DFT results

formula & symmetry & system & functional & remark & result \\
\hline
ScInS$_3$ & Cm & (010) slab, 7.6 Å thick & DFT-LDA & doubtful: it includes the strain energy of another functional's geometry & surface energy σ 0.64 J m⁻² \\
alpha-lead(II) oxide & - & two-dimensional crystal, 1L nanosheet & DFT-LDA & - & CBM effective mass 0.46 m0 \\